Calculated properties

crystal	space group	case	functional	remark	result
Ba<sub>8</sub>CuPt<sub>15</sub>	R-3m	-	HSE06 hybrid DFT	-	density of states within about 0.4 eV of the Fermi energy 0.352 states/eV per atom
CuMnNiGeO6	R3, #146	-	optPBE-vdW	not the ground state	density of states within about 0.4 eV of the Fermi energy 0.537 states/eV per atom; spin polarization near E<sub>F</sub> 19.00 %; largest local spin magnetic moment μ<sub>spin</sub> 2.613 μ_B
NaCoF3	Cmcm	Cl substituting for F (site 1 of 2), 1 in 18	GGA-PBEsol	-	density of states within about 0.4 eV of the Fermi energy 0.618 states/eV per atom; spin polarization near E<sub>F</sub> -98.16 %; net spin magnetic moment per cell 18 μ_B; largest local spin magnetic moment μ<sub>spin</sub> 2.634 μ_B
CaLa2CBi	P4/mmm	B substituting for C, 16.7% B	HSE06 hybrid DFT	-	density of states within about 0.4 eV of the Fermi energy 0.394 states/eV per atom
VWGeSi<sub>3</sub>	Amm2	Mo<sub>W</sub> defect, 1 in 6	HSE06 hybrid DFT	-	density of states within about 0.4 eV of the Fermi energy 0.272 states/eV per atom
Au<sub>2</sub>In<sub>3</sub>	P-3m1	Ag<sub>Au</sub> defect, 25% Ag	r²SCAN+SOC	-	density of states within about 0.4 eV of the Fermi energy 0.347 states/eV per atom
Ti3Pt	Pm-3n	-	GAM	-	density of states within about 0.4 eV of the Fermi energy 1.310 states/eV per atom
RhPdO2	R-3m	-	HSE12s	-	density of states within about 0.4 eV of the Fermi energy 0.094 states/eV per atom
VMo<sub>2</sub>TaS<sub>8</sub>	Pmm2	-	DFT-LDA	-	density of states within about 0.4 eV of the Fermi energy 0.535 states/eV per atom
W<sub>3</sub>Rh<sub>5</sub>	Amm2	Re<sub>W</sub> defect (site 1 of 3), 1 in 12	r²SCAN+SOC	-	density of states within about 0.4 eV of the Fermi energy 0.726 states/eV per atom
Mg<sub>6</sub>Ga<sub>5</sub>Al	Immm	-	r2SCAN meta-GGA	-	density of states within about 0.4 eV of the Fermi energy 0.321 states/eV per atom
Zr<sub>6</sub>MnSn<sub>2</sub>	P-62m	neutral V<sub>Zr</sub> defect (14-fold site), 27-atom cell	r2SCAN meta-GGA	-	density of states within about 0.4 eV of the Fermi energy 0.917 states/eV per atom
TiVMo<sub>6</sub>	P4/mmm	-	HSE06 hybrid DFT	-	density of states within about 0.4 eV of the Fermi energy 0.511 states/eV per atom
La<sub>4</sub>Pd<sub>3</sub>PtGe<sub>4</sub>N<sub>4</sub>	I-42m	-	GGA-PBEsol	-	density of states within about 0.4 eV of the Fermi energy 0.368 states/eV per atom; E<sub>mix</sub> (ref. LaPdGeN and LaPtGeN, both P4/nmm) -2.954 meV atom⁻¹
SrRhGe2Si	I4mm	neutral Rh interstitial, 25-atom cell	HSE06 hybrid DFT	-	density of states within about 0.4 eV of the Fermi energy 0.333 states/eV per atom
La<sub>2</sub>Cu<sub>2</sub>O<sub>5</sub>	Pbam	Hf<sub>Cu</sub> defect, 1 in 8	HISS	-	density of states within about 0.4 eV of the Fermi energy 0.159 states/eV per atom
SrScSb	I4/mmm	Hf<sub>Sc</sub> defect, 1 in 10	HSE06 hybrid DFT	-	density of states within about 0.4 eV of the Fermi energy 0.762 states/eV per atom
Sc4Rh2PtGa	R-3m	neutral Ga vacancy, 32-atom cell	r²SCAN+SOC	-	density of states within about 0.4 eV of the Fermi energy 0.505 states/eV per atom
Zr<sub>2</sub>Ti<sub>3</sub>RuN<sub>6</sub>	C2/m	-	GGA-PBEsol	-	density of states within about 0.4 eV of the Fermi energy 0.593 states/eV per atom; VRH shear modulus G 130.0 GPa; VRH-averaged elastic modulus E 337.5 GPa; ν<sub>H</sub> 0.298
MoRuRhCo	Pm	neutral V<sub>Ru</sub> defect (next to 2 Co, 4 Mo, 4 Rh and 2 Ru), 32-atom cell	r2SCAN meta-GGA	-	density of states within about 0.4 eV of the Fermi energy 0.806 states/eV per atom
La<sub>2</sub>Lu<sub>4</sub>IrTe<sub>2</sub>	Amm2	-	HSE06 hybrid DFT	-	density of states within about 0.4 eV of the Fermi energy 0.632 states/eV per atom; ω<sub>max</sub>(Γ) of the simulation cell 144.2 cm⁻¹
Ra<sub>2</sub>CuPoO<sub>6</sub>	Fm-3m	Sb<sub>Po</sub> defect, 1 in 4	HSE06 hybrid DFT	-	density of states within about 0.4 eV of the Fermi energy 0.232 states/eV per atom
TaW<sub>3</sub>SSe<sub>7</sub>	P3m1	neutral V<sub>Se</sub> defect (site 6 of 7), 36-atom cell	GFN1-xTB (tight binding)	-	density of states within about 0.4 eV of the Fermi energy 0.347 states/eV per atom
Sr3Rh2Cu	R-3c	neutral Rh interstitial, 24-atom cell	GGA-PBEsol	-	density of states within about 0.4 eV of the Fermi energy 0.756 states/eV per atom
V<sub>2</sub>WGe<sub>6</sub>	C222	-	vdW-DF3-opt1	-	density of states within about 0.4 eV of the Fermi energy 0.474 states/eV per atom
xifengite (Fe<sub>5</sub>Si<sub>3</sub>)	-	Rh<sub>Si</sub> defect, 8.33% Rh	rMS-RPBEl	-	density of states within about 0.4 eV of the Fermi energy 0.608 states/eV per atom; spin polarization near E<sub>F</sub> -42.88 %; net spin magnetic moment per cell 39.14 μ_B; largest local spin magnetic moment μ<sub>spin</sub> 2.764 μ_B
RhSi<sub>2</sub>	Cmce	neutral V<sub>Si</sub> defect (4-fold site), 48-atom cell	HSE06 hybrid DFT	-	density of states within about 0.4 eV of the Fermi energy 0.267 states/eV per atom
TiPd<sub>2</sub>	I4/mmm	W<sub>Pd</sub> defect, 1 in 18	r2SCAN meta-GGA	-	density of states within about 0.4 eV of the Fermi energy 0.668 states/eV per atom
BaRh2Si2	P21/c	Co substituting for Rh (site 2 of 2), 6.25% Co	BEEF-vdW	-	density of states within about 0.4 eV of the Fermi energy 0.350 states/eV per atom
CaF2-type cobalt disilicide	-	-	GGA-PBEsol	-	density of states within about 0.4 eV of the Fermi energy 0.351 states/eV per atom
Sn<sub>3</sub>Ge<sub>2</sub>	Imma	-	HSE06 hybrid DFT	-	density of states within about 0.4 eV of the Fermi energy 0.065 states/eV per atom
Ba<sub>2</sub>RhPdGa	P4/nmm	-	GGA-PBEsol	-	density of states within about 0.4 eV of the Fermi energy 0.457 states/eV per atom